Formula	Symmetry	System	Theory	Remark	Isotropic component of the germanium-73 hyperfine tensor [MHz]	⁷³Ge dipolar hyperfine constant T (A∥ = a_iso + 2T) [MHz]
zinc-blende SiGe	-	N_Si defect, an ordered alloy, charge 0, spin 1/2, about Td symmetry, nucleus: Ge with 1 N at 2.13 Å and 3 Si at 2.44 Å, with the most spin, mean of 4 alike	HSE06	the isotropic part lacks core polarization	-37.6	-3.59
diamond-cubic Ge	Fd-3m	vacancy of Ge next to a vacancy of Ge, at the measured lattice, charge -2, spin 1, about C2h symmetry, nucleus: Ge with 4 Ge at 2.45 to 2.46 Å, 6.71 Å from the atom with the most spin, mean of 2 alike	HSE06	the ground state is unsure; probably depends on the cell's size; the isotropic part lacks core polarization	-5.80	-0.30